{"compound": "tetragonal La3LuO4Bi4S8", "space_group": "I4mm", "method": "r2SCAN+D3(BJ)", "formation energy [eV per atom]": -2.00}
{"compound": "Sc2Pt2Ga", "space_group": "Immm", "method": "DFT-r2SCAN", "lattice constant a [Å]": 4.264, "lattice constant b [Å]": 5.491, "lattice constant c [Å]": 7.749, "density [g/cm³]": 10.06, "mean distance to the nearest neighbour [Å]": 2.643, "shortest distance between two atoms [Å]": 2.571}
{"compound": "La2Cu2O5", "space_group": "Pbam", "system": "Hf substituting for Cu, 1 in 8", "method": "AM05", "density of states within about 0.4 eV of the Fermi level [states/eV per atom]": 0.207}
{"compound": "trigonal strontium rhodium cobalt oxide SrRhCoO6", "space_group": "P312", "system": "neutral rhodium interstitial (Rh_i), 27-atom cell, from the pure elements", "method": "optB88-vdW", "remark": "doubtful: it includes the strain energy of another functional's geometry", "formation energy [eV]": -2.04}
{"compound": "pyrochlore gadolinium zirconate", "system": "chlorine atom occupying an oxygen lattice site (Cl_O) (next to 4 Gd), 1 in 28", "method": "DFT-HSE06", "remark": "doubtful", "net spin moment of the cell [μB]": 55.5, "largest spin moment on one atom [μB]": 6.848}
{"compound": "Y2RhAl8", "space_group": "P4/mmm", "system": "neutral Al vacancy (site 1 of 3), 33-atom cell", "method": "HISS", "density of states within about 0.4 eV of the Fermi level [states/eV per atom]": 0.243}
{"compound": "orthorhombic Rh-Ga compound Rh3Ga(100) surface", "space_group": "Pmmn", "system": "8.7 Å film", "method": "r2SCAN+SOC", "remark": "doubtful: it includes the strain energy of another functional's geometry", "surface energy [J/m²]": 1.75}
{"compound": "rhombohedral Ba-Pd-Zn compound BaPdZn2(11-20) surface", "space_group": "R3m", "system": "8.8 Å film", "method": "DFT-HSE06", "density of states within about 0.2 eV of the Fermi level [states/eV per atom]": 0.501}
{"compound": "hexagonal Ag3Y3Si2Ge", "space_group": "P-62m", "method": "MACE-MPA-0 (machine-learned potential)", "bulk modulus [GPa]": 87}
{"compound": "chalcopyrite CuInSe2", "space_group": "I-42d", "system": "As substituting for Se, 1 in 16", "method": "r2SCAN+D3(BJ)", "remark": "doubtful: it includes the strain energy of another functional's geometry", "substitution energy [eV]": 1.08}
{"compound": "tetragonal lanthanum silver oxide La4Ag2O", "space_group": "I4/mmm", "method": "HSEsol", "density of states within about 0.2 eV of the Fermi level [states/eV per atom]": 0.693}
{"compound": "orthorhombic manganese iron cobalt germanide Mn2Fe3Co6Ge", "space_group": "Immm", "method": "PET-OMat-S (machine-learned potential)", "volume [Å³ per atom]": 11.7}
{"compound": "triclinic In4Ag4Se5S3", "space_group": "P1", "method": "MACE-MPA-0 (machine-learned potential)", "shear modulus (Hill average) [GPa]": 12.62, "Young's modulus (Hill average) [GPa]": 34.47, "highest zone-centre vibration of the computed cell [cm⁻¹]": 293.3, "energy of mixing from AgInS2 and AgInSe2 in the Pna21 structure [meV/atom]": 3.021, "Poisson's ratio (Hill average)": 0.366, "longitudinal speed of sound in a polycrystal [km/s]": 3.398}
{"compound": "omega-titanium", "system": "substitutional lanthanum (La_Ti) (14-fold site), 11.1% La", "method": "DFT-PBEsol", "density of states within about 0.4 eV of the Fermi level [states/eV per atom]": 1.373}
{"compound": "aluminum (Al)", "system": "(001) thin film, about 12 Å thick, with Cu for the outermost Al", "method": "DFT-PBEsol", "mean distance to the nearest neighbour [Å]": 2.601, "height between the outermost atoms [Å]": 8.954, "distance from a replaced site to the nearest atom of the rest of the film [Å]": 2.493}
{"compound": "tetragonal scandium nickel carbide ScNiC2(100) surface", "space_group": "P4/nmm", "system": "8.3 Å film", "method": "DFT-r2SCAN", "mean distance to the nearest neighbour [Å]": 1.740, "distance between the film's outermost nuclei [Å]": 6.753, "shortest distance between two atoms [Å]": 1.308}
{"compound": "monoclinic hafnium tantalum tin selenide Hf2TaSn2Se10", "space_group": "C2/m", "system": "neutral missing selenium atom (v_Se) (next to 2 Hf and 1 Sn), 45-atom cell", "method": "HISS", "remark": "doubtful: the cells may differ in a second way, such as a distortion that only some of them made, so their differences needn't come from the stated change", "density of states within about 0.4 eV of the Fermi level [states/eV per atom]": 0.148}
{"compound": "Mg2YPd4Al", "space_group": "R-3m", "method": "DFT-PBEsol", "density of states within about 0.2 eV of the Fermi level [states/eV per atom]": 0.407, "shear modulus (Hill average) [GPa]": 33.51, "Young's modulus (Hill average) [GPa]": 91.28, "elastic constant C11 [GPa]": 180.3, "elastic constant C12 [GPa]": 85.71, "elastic constant C13 [GPa]": 79.99}
{"compound": "tetragonal Ir-Ni compound IrNi2(001) surface", "space_group": "I4/mmm", "system": "20.6 Å film", "method": "HSE12", "work function [eV]": 4.75}
{"compound": "monoclinic silicon (Si)", "space_group": "P21/m", "system": "(110) surface plane, 9.7 Å film, hydrogen-capped", "method": "DFT-HSE06", "ionization energy [eV]": 5.10}
{"compound": "LiTiSi2O6", "space_group": "C2/c", "system": "(001) surface, 5.0 Å film", "method": "DFT-PBEsol", "ionization energy [eV]": 5.53}
{"compound": "VNiGe", "space_group": "P21/m", "system": "(100) surface, 10.9 Å film", "method": "DFT-PBEsol", "density of states within about 0.2 eV of the Fermi level [states/eV per atom]": 0.774}
{"compound": "dittmarite-type KH2NiPO5(100) surface", "system": "8.3 Å film", "method": "DFT-r2SCAN", "surface energy [J/m²]": 0.60}
{"compound": "rhombohedral Zn4CdS2Te3(11-20) surface", "space_group": "R3m", "system": "4.2 Å film", "method": "PBEsol+D3(BJ)", "remark": "doubtful: it includes the strain energy of another functional's geometry", "surface energy [J/m²]": 0.53}
{"compound": "orthorhombic Ir-Pt compound Ir2Pt", "space_group": "Cmcm", "system": "cobalt atom occupying a platinum lattice site (Co_Pt), 1 in 12", "method": "DFT-r2SCAN", "remark": "doubtful", "net spin moment of the cell [μB]": 3.185}
{"compound": "monoclinic Zr-Ti-Ga compound Zr2TiGa2", "space_group": "C2/m", "system": "niobium atom occupying a titanium lattice site (Nb_Ti), 1 in 7", "method": "optB88-vdW", "density of states within about 0.4 eV of the Fermi level [states/eV per atom]": 0.950}
{"compound": "Ti2Si3", "space_group": "P63/mmc", "method": "DFT-r2SCAN", "lattice constant a [Å]": 3.585, "lattice constant c [Å]": 14.86}
{"compound": "tetragonal ordered Ta0.2Nb0.8Mn(101) surface", "space_group": "P4/mmm", "system": "5.9 Å film", "method": "WC", "work function [eV]": 3.38}
{"compound": "rhombohedral niobium tungsten oxide Nb2W2O11", "space_group": "R-3m", "system": "isolated sheet, 1 layer", "method": "r2SCAN+rVV10", "formation energy [eV per atom]": -2.47}
{"compound": "rhombohedral indium(I) sulfide (In2S)", "space_group": "R-3m", "system": "neutral missing sulfur atom (v_S), 24-atom cell", "method": "DFT-PBEsol", "density of states within about 0.4 eV of the Fermi level [states/eV per atom]": 0.370}
{"compound": "hexagonal scandium indium gallium nitride Sc4InGaN2", "space_group": "P-6m2", "method": "DFT-r2SCAN", "lattice constant a [Å]": 3.247, "lattice constant c [Å]": 14.40}
{"compound": "monoclinic yttrium tungsten nitride YWN3(001) surface", "space_group": "C2/c", "system": "5.8 Å film", "method": "PET-MAD-S 1.6 (machine-learned potential)", "surface energy [J/m²]": 1.49}